{"compound": "PtNiGeSi", "space_group": "P4mm", "method": "DFT-PBEsol", "bulk modulus B0 [GPa]": 171}